First-principles data

formula	space group	case	theory	Fe solution energy E_sol [eV]	enthalpy of solution of Fe at saturation [eV]	V(cell with one Fe solute) − V(pristine cell) [Å^3]
monoclinic CoHf2Si2	#12	Fe at infinite dilution	r2SCAN	-0.34	-0.01	1.0
tetragonal Zr3Si2	#127	Fe at infinite dilution	r2SCAN	0.87	1.02	-9.2
tetragonal Hf4ScN4	#87	Fe at infinite dilution	r2SCAN	1.86	2.06	-3.7
rhombohedral ordered W0.875Mo0.125	#166	Fe at infinite dilution	r2SCAN	0.71	0.71	-3.0